DFT results

FeC$_4$O$_4$·2H$_2$O in R$\bar{3}$
functional: r2SCAN+U+rVV10
iron phonon band centre: 201 cm^-1
hydrogen phonon band centre: 1676 cm^-1
carbon phonon band centre: 910 cm^-1
oxygen phonon band centre: 460 cm^-1

GeS$_4$Sc$_2$ in Pnma, electrons as charge carriers
functional: HSE06 + spin-orbit coupling
S (900 K, doping 1e+18 cm⁻³): -703 uV/K
S (900 K, doping 1e+19 cm⁻³): -505 uV/K
S (900 K, doping 1e+20 cm⁻³): -310 uV/K
S (900 K, doping 1e+21 cm⁻³): -132 uV/K